Calculated properties

According to PBE, BaBe2SiAs [I4mm, tetragonal] has a magnetic moment of 0.0 Bohr magnetons per atom.
At the HSE06 level, Rb2CrF4 [P4/mmm, tetragonal] shows a magnetic moment of 0.0 Bohr magnetons per atom.
At the r2SCAN+rVV10 level, LiMnO4·3H2O [P6_3mc, hexagonal] shows a magnetic moment of 0.0 Bohr magnetons per atom.
At the r²SCAN level, cristobalite-type BPO4 [I-4, tetragonal] shows a magnetic moment of 0.0 Bohr magnetons per atom.
According to r²SCAN, Na2TiGe2O7 [P-1, triclinic] has a magnetic moment of 0.0 Bohr magnetons per atom.
At the PBE level, Ba2Pt3Si5 [Ibam, orthorhombic] shows a magnetic moment of 0.0 Bohr magnetons per atom.
According to r²SCAN, LuY2H4 [Immm, orthorhombic] has a magnetic moment of 0.0 Bohr magnetons per atom.
According to PBE, GdCu4In [F-43m, cubic] has a magnetic moment of 0.0 Bohr magnetons per atom.
According to r2SCAN+rVV10, Eu2O2S [P-3m1, trigonal] has a magnetic moment of 2.4 Bohr magnetons per atom.
At the r²SCAN level, ScCrB4 [Pbam, orthorhombic] shows a magnetic moment of 0.0 Bohr magnetons per atom.
At the r2SCAN+U level, Mn2CrI7 [C2, monoclinic] shows a magnetic moment of 1.3 Bohr magnetons per atom.
At the r²SCAN level, Ta3NbOs4Ga2 [R-3m, rhombohedral] shows a magnetic moment of 0.0 Bohr magnetons per atom.
According to r²SCAN, Ti3Te [Fm-3m] has a magnetic moment of 0.0 Bohr magnetons per atom.
According to r²SCAN, Cs2AcSe2 [R-3m, rhombohedral] has a magnetic moment of 0.0 Bohr magnetons per atom.
According to r2SCAN+U, Na3CoF6 [R-3] has a magnetic moment of 0.0 Bohr magnetons per atom.
According to r²SCAN, Cu2AlBSe4 [I-4] has a magnetic moment of 0.0 Bohr magnetons per atom.
At the r²SCAN level, Ni3Bi2S2 [R-3m, rhombohedral] shows a magnetic moment of 0.0 Bohr magnetons per atom.
According to r²SCAN, Ca5NiZn2 [Fmmm, orthorhombic] has a magnetic moment of 0.0 Bohr magnetons per atom.
At the PBE level, LaAu2In [Cmcm, orthorhombic] shows a magnetic moment of 0.0 Bohr magnetons per atom.
According to r²SCAN, Mn2TlSbTe [P4/nmm, tetragonal] has a magnetic moment of 0.0 Bohr magnetons per atom.
According to PBE, CoBe4Al [F-43m, cubic] has a magnetic moment of 0.0 Bohr magnetons per atom.
At the r2SCAN+U level, Cs2KMnO4 [Cmc2_1, orthorhombic] (remark: the magnetic order is undecided) shows a magnetic moment of 0.0 Bohr magnetons per atom.
According to r2SCAN+rVV10, AgF2 [Immm, orthorhombic] has a magnetic moment of 0.0 Bohr magnetons per atom.
At the r²SCAN level, ZrTcSi [Pnma, orthorhombic] shows a magnetic moment of 0.0 Bohr magnetons per atom.
At the r²SCAN level, YTl3 [P6_3/mmc, hexagonal] shows a magnetic moment of 0.0 Bohr magnetons per atom.
According to PBE, GdMgAu2 [P4/mmm, tetragonal] has a magnetic moment of 1.8 Bohr magnetons per atom.
According to r2SCAN+rVV10, Cu(OH)Cl [P2_1, monoclinic] has a magnetic moment of 0.0 Bohr magnetons per atom.
According to r2SCAN+U, Fe5O7 [Cm] (remark: the magnetic order is undecided) has a magnetic moment of 0.3 Bohr magnetons per atom.
According to r2SCAN+rVV10, α-CsCl has a magnetic moment of 0.0 Bohr magnetons per atom.
According to r²SCAN, RhZn2 [Fddd, orthorhombic] has a magnetic moment of 0.0 Bohr magnetons per atom.
According to r²SCAN, TcAlSi [P4/nmm, tetragonal] has a magnetic moment of 0.0 Bohr magnetons per atom.
At the r²SCAN level, Na2Fe5O8 [P1] shows a magnetic moment of 0.3 Bohr magnetons per atom.